Calculated properties

r2SCAN+rVV10 run on bare (010) β-Ga2O3, surface O atom (bonded to 4 Ga; 1.6 Å below the adsorbate-free surface's top heavy atom) beside intact adsorbed MoF6, coverage 0.73 per nm² (remark: the surface is metastable, as it has a lower form; partly dissociated, with a bond stretched by over 18%; at best metastable, as a reacted form is lower; a bond of the surface opens) finished: O-Ga bond length (min) = 1.88 Å, d_max(O–Ga) = 2.12 Å